Computed values

We ran r²SCAN on La4Ir2In5 in P2/m and found that its mean atomic volume is 27.4 Å³/atom.
We ran HSE on orthorhombic Cl3ILi4 in Pmn21 and found that its calculated Eg^dir is 6.15 eV, its calculated energy gap including spin-orbit interaction is 5.90 eV and its calculated lowest direct bandgap including spin-orbit interaction is 5.90 eV.
We ran r²SCAN on Hf2Pd in I4/mmm and found that its bare plasma frequency ωpl is 4.78 eV, its square root of the mean-square Fermi velocity is 5.44 ×10⁵ m/s, its ρλ is 12.0 ×10⁻¹⁶ Ω m², its smallest principal plasma frequency is 4.64 eV, its plasma frequency along the direction where it is highest is 4.84 eV and its best-axis ρλ is 11.9 ×10⁻¹⁶ Ω m².
We ran r2SCAN+rVV10 on orthorhombic BiHO6Se2 in Cmc21 and found that its E_hull is 49 meV/atom, its cohesive energy is 3.74 eV/atom, its crystallographic density Dx is 4.69 g cm⁻³ and its formation enthalpy with spin-orbit coupling is -0.950 eV/atom.
We ran r²SCAN on monoclinic Pd8SbSe2 in C2/m and found that its Se 4p PDOS per atom integrated over occupied states is 4.2 and its DOS-weighted average of E − EF over occupied Se 4p states is -4.91 eV.
When orthorhombic NiScSi2 in Immm is calculated with r²SCAN, the ε2^inter(3 eV) is 18 and the ε2^inter(5 eV) is 10.
When Ba3Pd4Bi4 in Immm is calculated with r2SCAN+rVV10, the wavelength at the reflectance minimum is 500 nm and the reflectance at the local minimum of the reflection spectrum is 33 %.
We ran r²SCAN on orthorhombic B6CoY2 in Pbam and found that its Y 4d PDOS per atom integrated over occupied states is 2.0, its DOS-weighted average of E − EF over occupied Y 4d states is -3.78 eV, its Co 3d PDOS per atom integrated over occupied states is 7.7, its DOS-weighted average of E − EF over occupied Co 3d states is -2.38 eV, its B 2p PDOS per atom integrated over occupied states is 2.5 and its DOS-weighted average of E − EF over occupied B 2p states is -3.94 eV.
We ran r2SCAN+rVV10 shifted to the HSE06 gap on orthorhombic BaMnSe4Sn2 in Cmcm and found that its refractive index in the long-wavelength limit is 3.34, its high-frequency dielectric constant is 11.2, its refractive index at 589 nm is 3.94, its optical birefringence (λ → ∞) is 0.142, its optical anisotropy Δn (589 nm) is 0.471 and its direct optical absorption onset E_onset at 1 μm⁻¹ is 1.17 eV.
We ran r2SCAN+rVV10 on monoclinic Cs2Li2Se4Th in C2/m and found that its electron effective mass mn* (density of states) is 1.5 m₀, its effective density of states at the conduction band edge at 300 K is 4.7e+19 cm⁻³, its spacing of the two lowest CBs is 0.88 eV, its effective mass (holes) is 1.5 m₀, its valence-band density-of-states effective mass is 1.5 m₀ and its effective density of states in the valence band at 300 K is 4.7e+19 cm⁻³.
When tetragonal NiTi2V2 in I4/mmm is calculated with r²SCAN, the ε2^inter(3 eV) is 19 and the ε2^inter(5 eV) is 7.6.
We ran r2SCAN+U on monoclinic B2Cs2O7Pu in C2/c and found that its modulus of the Pu atomic spin moment with SO coupling is 1.60 μB and its total spin magnetic moment with spin-orbit coupling is 1.89 μB per formula unit.
When BaAl3Si in I4mm is calculated with r²SCAN, the real part ε1 of the complex permittivity for 633 nm light is 6.2 and the imaginary permittivity ε″ at 633 nm is 27.
We ran r²SCAN on monoclinic FeIr2Ni4 in C2/m and found that its Fermi-level DOS projected onto Fe 3d orbitals (per eV per Fe atom) is 0.58, its Fermi-level DOS projected onto Ni 3d orbitals (per eV per Ni atom) is 0.89 and its Fermi-level DOS projected onto Ir 5d orbitals (per eV per Ir atom) is 0.85.
We ran r²SCAN on orthorhombic Au2RhY5 in Pbam and found that its real part ε1 of the complex permittivity for 633 nm light is -3.4 and its imaginary permittivity ε″ at 633 nm is 15.
We ran r²SCAN on cubic CdF6Fr2Na in Fm-3m and found that its mean Cd spin magnetic moment including the spin polarization it induces is 0.29 μB and its mean F spin magnetic moment including the spin polarization it induces is 0.12 μB.
When CaBiO2I in Cmcm is calculated with r2SCAN shifted to the HSE06 gap with spin–orbit coupling, the refractive index in the long-wavelength limit is 2.22, the high-frequency dielectric constant is 4.91, the refractive index at 589 nm is 2.31, the optical birefringence (λ → ∞) is 0.114, the optical anisotropy Δn (589 nm) is 0.132 and the Abbe coefficient is 17.
We ran r²SCAN on triclinic Ba8Ca3O24SrW4 in P-1 and found that its Ba 5p PDOS per atom integrated over occupied states is 5.9, its Ba 5p-band center vs. VBM (occupied states) is -10.66 eV, its W 5d PDOS per atom integrated over occupied states is 3.1, its W 5d-band center vs. VBM (occupied states) is -3.76 eV, its O 2p PDOS per atom integrated over occupied states is 5.1 and its O 2p-band center vs. VBM (occupied states) is -1.74 eV.
When Au5Ge2Bi2 in C2/m is calculated with r²SCAN, the magnitude of the Bi quadrupole coupling constant is 166 MHz and the max. NQR freq. (Bi) is 25.8 MHz.
When rhombohedral Ca3O6Rh in R-3 is calculated with r²SCAN, the Rh 4d PDOS per atom integrated over occupied states is 6.4, the Rh 4d-band center vs. VBM (occupied states) is -4.67 eV, the O 2p PDOS per atom integrated over occupied states is 5.1 and the O 2p-band center vs. VBM (occupied states) is -1.75 eV.
We ran r²SCAN on cubic InPd3 in Pm-3m and found that its ε2^inter(3 eV) is 10 and its ε2^inter(5 eV) is 5.3.
When cubic As3Cr in Im-3 is calculated with r²SCAN, the magnetic moment on the chromium atom is 2.77 μB and the magnetic moment on the arsenic atom is -0.04 μB.
When monoclinic La6P3Se2Te in C2/m is calculated with r2SCAN+rVV10, the average volume of lanthanum atoms by Bader partitioning is 23.1 Å3, the average volume of phosphorus atoms by Bader partitioning is 32.5 Å3, the average volume of tellurium atoms by Bader partitioning is 40.1 Å3 and the average volume of selenium atoms by Bader partitioning is 34.6 Å3.
When monoclinic Ag2HgS3SeSi in Cm is calculated with r²SCAN, the Se 4p-band center vs. VBM (occupied states) is -2.84 eV, the S 3p PDOS per atom integrated over occupied states is 4.8 and the S 3p-band center vs. VBM (occupied states) is -3.34 eV.